F10ORb2Sb2 in No. 14 by r2SCAN => electron effective mass 0.87 m_e
Tl3Bi(PO4)2 in P-3m1 by r2SCAN => electron effective mass 1.10 m_e
InLa3S6 in No. 36 by r2SCAN+rVV10 => electron effective mass 1.40 m_e
Na2CeTbSe4 in P2/m by r2SCAN+rVV10 => electron effective mass 0.81 m_e
EuO8Sr2V2 in No. 166 by r2SCAN => electron effective mass 2.20 m_e
BiO3Rb3 in No. 198 by r2SCAN => electron effective mass 1.80 m_e
Cl4GdH2Sc in No. 187 by r2SCAN+rVV10 => electron effective mass 4.00 m_e
O9Sr3Ti2V in No. 12 by r2SCAN+U => electron effective mass 0.85 m_e
CsLaFeS3 in P21/m by r2SCAN+rVV10 => electron effective mass 30.00 m_e
Ba5P3H in P63/mcm by r2SCAN+rVV10 => electron effective mass 0.55 m_e
C13H14N2O4S2 in No. 4 by r2SCAN+rVV10 => electron effective mass 4.80 m_e
Cl6RbW in No. 15 by r2SCAN+U+rVV10 => electron effective mass 4.20 m_e
FrI5Rb4 in No. 166 by r2SCAN+rVV10 => electron effective mass 0.38 m_e
C8H4N2O2 in No. 14 by r2SCAN+rVV10 => electron effective mass 11.00 m_e
Br6Cl2Fe2Hg in No. 147 by r2SCAN+U+rVV10 => electron effective mass 6.60 m_e
Se8V9 in No. 1 by r2SCAN => electron effective mass 9.30 m_e
CdCl5CsRb2 in No. 140 by r2SCAN+rVV10 => electron effective mass 0.57 m_e
O3RaTe in No. 11 by r2SCAN => electron effective mass 2.30 m_e
CdO7Rb4Si2 in No. 2 by r2SCAN => electron effective mass 0.56 m_e
Cs3KO8Os2 in No. 164 by r2SCAN => electron effective mass 5.90 m_e
NiO6PdY2 in No. 12 by r2SCAN+U => electron effective mass 4.30 m_e
NH4WCl6 in C2/c by r2SCAN+U+rVV10 => electron effective mass 4.00 m_e
GaMnO6Ta in No. 102 by r2SCAN+U => electron effective mass 1.00 m_e
Fr5O5Pa in No. 12 by r2SCAN+rVV10 => electron effective mass 0.48 m_e